optB86b-vdW+U run on chalcopyrite CuAlSe2 [I-42d] finished: harmonic mean of the directional hole effective masses = 0.389 m₀